[optB88-vdW//r²SCAN+rVV10] Ru(0001) (clean surface), inhibitor layer of 1-octanethiol (bound by OctSH → C8H17S* + ½ H2), simulation cell cross-section 1.57 nm² (remark: r2SCAN+rVV10 missed its lab check on layers' densities and losses): differential reaction energy per molecule between coverages of 0 and 0.6 nm⁻² = -3.08 eV, differential reaction energy per molecule between coverages of 0.6 and 1.3 nm⁻² = -3.17 eV, differential reaction energy per molecule between coverages of 1.3 and 1.9 nm⁻² = -2.92 eV, differential reaction energy per molecule between coverages of 1.9 and 2.5 nm⁻² = -2.03 eV, differential reaction energy per molecule between coverages of 2.5 and 3.2 nm⁻² = -2.94 eV, differential reaction energy per molecule between coverages of 3.2 and 3.8 nm⁻² = -2.79 eV
[HSE06-D3(BJ)//r²SCAN+rVV10] OH-terminated wz-CoO(0001), 5.7 bridge-bonded OH per nm², a model for cobalt's native oxide, inhibitor layer of butylphosphonic acid (bound by BuPO3H2 → PC4H10O3* + H*), simulation cell cross-section 1.40 nm² (remark: r2SCAN+rVV10 missed its lab check on layers' densities and losses; some protons have moved): differential reaction energy per molecule between coverages of 0 and 0.7 nm⁻² = -3.38 eV, differential reaction energy per molecule between coverages of 0.7 and 1.4 nm⁻² = -3.88 eV, differential reaction energy per molecule between coverages of 1.4 and 2.1 nm⁻² = -3.55 eV, differential reaction energy per molecule between coverages of 2.1 and 2.8 nm⁻² = -2.27 eV, differential reaction energy per molecule between coverages of 2.8 and 3.6 nm⁻² = -1.14 eV